{"compound": "gaseous Ni(PF3)4", "system": "partial pressure 10 Pa in 100 Pa of N₂", "method": "unimolecular rate theory on r2SCAN-D4//PBE0-D3(BJ)", "remark": "the same calculation in ωB97M-V missed its lab check on main-group rates", "log10(k_max / s⁻¹) for total one-step unimolecular decomposition at 100 °C, with k_max an upper bound": -4.4, "log10(k_max / s⁻¹) for total one-step unimolecular decomposition at 200 °C, with k_max an upper bound": 0.8, "log10(k_max / s⁻¹) for total one-step unimolecular decomposition at 300 °C, with k_max an upper bound": 4.1, "temperature at which the upper bound on the total single-step unimolecular decomposition rate constant reaches 0.01 s⁻¹ [°C]": 140}